When trigonal Ba<sub>2</sub>Bi<sub>3</sub>KO<sub>9</sub> (P-3m1, no. 164) (lattice fixed to that of KBa<sub>2</sub>Nb<sub>3</sub>O<sub>9</sub>) is calculated with DFT (PBEsol), the mean nearest-neighbour distance is 2.181 angstrom and the Bi-site bond length averaged over the 6 nearest neighbours is 2.023 angstrom.

We ran DFT (PBE) on orthorhombic AgIn<sub>6</sub>Ni<sub>5</sub> (Pmmm, no. 47) (shear strain of +4.5% between the [100] and [010] directions) and found that its mean nearest-neighbour distance is 2.634 angstrom, its minimum first-shell distance around Ni is 2.601 angstrom and its distance from nickel to the furthest atom in its first coordination sphere is 2.828 angstrom.

When trigonal CrN<sub>3</sub>TiZr (P3m1, no. 156) (lattice fixed to that of ZrTiMoN<sub>3</sub>) is calculated with DFT (PBEsol), the mean nearest-neighbour distance is 2.145 angstrom and the Cr-site bond length averaged over the 6 nearest neighbours is 2.105 angstrom.

We ran DFT (PBE) on cubic vanadium-gallium (Pm-3n, no. 223) (lattice fixed to that of Nb<sub>3</sub>Ga) and found that its mean nearest-neighbour distance is 2.666 angstrom and its V-site bond length averaged over the 14 nearest neighbours is 3.010 angstrom.

When monoclinic Nb<sub>3</sub>W<sub>4</sub> (Cm, no. 8) (shear strain of +4.5% between the [010] and [001] directions) is calculated with DFT (PBE), the mean nearest-neighbour distance is 2.752 angstrom, the minimum first-shell distance around Nb is 2.750 angstrom and the distance from niobium to the furthest atom in its first coordination sphere is 3.298 angstrom.

When tetragonal Ba<sub>2</sub>O<sub>6</sub>RuTi (P4/mmm, no. 123) (+1.5% equibiaxial strain in (100), other strain components zero) is calculated with DFT (PBE), the mean nearest-neighbour distance is 2.189 angstrom, the minimum first-shell distance around Ti is 2.009 angstrom and the distance from titanium to the furthest atom in its first coordination sphere is 2.040 angstrom.

We ran DFT (PBEsol) on KFe2As2 (I4/mmm) (+1% uniaxial strain along [100], other dimensions held) and found that its mean nearest-neighbour distance is 2.515 angstrom, its minimum first-shell distance around K is 3.351 angstrom and its distance from potassium to the furthest atom in its first coordination sphere is 3.941 angstrom.

We ran DFT (PBE) on monoclinic Pb<sub>6</sub>S<sub>3</sub>SeTe<sub>2</sub> (C2/m, no. 12) (+1% equibiaxial strain in (100), other strain components zero) and found that its mean nearest-neighbour distance is 3.071 angstrom, its minimum first-shell distance around Se is 3.150 angstrom and its distance from selenium to the furthest atom in its first coordination sphere is 3.154 angstrom.

We ran DFT (PBEsol) on stishovite (silicon dioxide) (shear strain of +1.5% between the [110] and [001] directions) and found that its mean nearest-neighbour distance is 1.763 angstrom, its minimum first-shell distance around Si is 1.757 angstrom and its distance from silicon to the furthest atom in its first coordination sphere is 1.814 angstrom.

We ran DFT (PBEsol) on rhombohedral palladium cobaltate (R-3m, no. 166) (lattice fixed to that of CoNiO<sub>2</sub>) and found that its mean nearest-neighbour distance is 1.982 angstrom and its Pd-site bond length averaged over the 6 nearest neighbours is 2.291 angstrom.

When monoclinic GeO<sub>6</sub>Ti<sub>2</sub> (C2, no. 5) is calculated with DFT (PBEsol), the mean nearest-neighbour distance is 1.771 angstrom, the cell parameter along the b axis is 5.596 angstrom and the Ti-site bond length averaged over the 4 nearest neighbours is 1.809 angstrom.

We ran DFT (PBEsol) on delta′-niobium mononitride (+3% strain along the [0001] axis, no transverse cell relaxation) and found that its mean nearest-neighbour distance is 2.219 angstrom, its minimum first-shell distance around Nb is 2.219 angstrom and its distance from niobium to the furthest atom in its first coordination sphere is 2.219 angstrom.

When trigonal AuScSe<sub>2</sub> (P3m1, no. 156) (+2.4% equibiaxial strain in (11-20), other strain components zero) is calculated with DFT (PBEsol), the mean nearest-neighbour distance is 2.587 angstrom, the minimum first-shell distance around Se is 2.538 angstrom and the distance from selenium to the furthest atom in its first coordination sphere is 2.676 angstrom.

We ran DFT (PBE) on tetragonal Ba<sub>2</sub>O<sub>6</sub>SnTi (P4/mmm, no. 123) (-3% equibiaxial strain in (001), other strain components zero) and found that its mean nearest-neighbour distance is 2.148 angstrom, its minimum first-shell distance around Ba is 2.814 angstrom and its distance from barium to the furthest atom in its first coordination sphere is 2.867 angstrom.

We ran DFT (PBE) on monoclinic Hf<sub>2</sub>O<sub>8</sub>SiZr (P2, no. 3) (lattice fixed to that of Hf<sub>2</sub>ZrTiO<sub>8</sub>) and found that its mean nearest-neighbour distance is 1.969 angstrom and its Si-site bond length averaged over the 6 nearest neighbours is 1.893 angstrom.

When a nanosheet of Nb<sub>2</sub>PdTe<sub>6</sub> (biaxial in-plane strain ε = -0.75%) is calculated with DFT (r2SCAN), the mean nearest-neighbour distance is 2.720 angstrom, the thickness t measured between outermost atomic centres is 4.266 angstrom, the minimum first-shell distance around Nb is 2.818 angstrom and the distance from niobium to the furthest atom in its first coordination sphere is 2.959 angstrom.

We ran DFT-LDA on monoclinic GaInN<sub>3</sub>Sc (C2/m, no. 12) (lattice fixed to that of ScInAlN<sub>3</sub>) and found that its mean nearest-neighbour distance is 2.113 angstrom and its Ga-site bond length averaged over the 6 nearest neighbours is 2.169 angstrom.

When a nanosheet of MoSe<sub>3</sub>TaTe (biaxial in-plane strain ε = +2%) is calculated with DFT (r2SCAN), the mean nearest-neighbour distance is 2.601 angstrom, the thickness t measured between outermost atomic centres is 3.477 angstrom, the minimum first-shell distance around Se is 2.557 angstrom and the distance from selenium to the furthest atom in its first coordination sphere is 2.611 angstrom.

When SrSi2 (R-3m) (on the lattice of CaSi2) is calculated with DFT (PBEsol), the mean nearest-neighbour distance is 2.618 angstrom and the Sr-site bond length averaged over the 8 nearest neighbours is 3.076 angstrom.

We ran DFT (PBE) on trigonal F<sub>6</sub>SnTl<sub>2</sub> (P-3m1, no. 164) (lattice fixed to that of Cs<sub>2</sub>SnF<sub>6</sub>) (remark: doubtful) and found that its mean nearest-neighbour distance is 2.270 angstrom.

We ran DFT (PBE) on orthorhombic O<sub>6</sub>SnTi<sub>2</sub> (C222, no. 21) (lattice fixed to that of Ti<sub>2</sub>GeO<sub>6</sub>) and found that its mean nearest-neighbour distance is 1.801 angstrom and its Sn-site bond length averaged over the 4 nearest neighbours is 1.923 angstrom.

We ran DFT (PBE) on Rb2ClBr (P4/mmm) (on the lattice of Cs2ClBr) and found that its mean nearest-neighbour distance is 3.706 angstrom and its Rb-site bond length averaged over the 14 nearest neighbours is 3.971 angstrom.

When a nanosheet of HfSe<sub>2</sub>Te<sub>2</sub>Zr (biaxial in-plane strain ε = +0.8%) is calculated with DFT (PBE), the mean nearest-neighbour distance is 2.756 angstrom, the thickness t measured between outermost atomic centres is 3.367 angstrom, the minimum first-shell distance around Te is 2.917 angstrom and the distance from tellurium to the furthest atom in its first coordination sphere is 2.937 angstrom.

When HgZnS2 (R3m) (-2.4% biaxial strain in the (11-20) plane, other dimensions held) is calculated with DFT (PBEsol), the mean nearest-neighbour distance is 2.337 angstrom, the minimum first-shell distance around Zn is 2.272 angstrom and the distance from zinc to the furthest atom in its first coordination sphere is 2.347 angstrom.